First-principles data

| Compound | Space group | System | Theory | Work of adhesion to Ru(0001) from a machine-learning potential (structure relaxed with the potential, not with DFT) [J m-2] |
|---|---|---|---|---|
| Hf<sub>6</sub>Ta<sub>3</sub>Sn<sub>4</sub>C<sub>6</sub> | P-3m1 | partner: Ru(0001), face: (0 0 1) | a learned potential, on a structure that it relaxed and DFT didn't | 3.64 |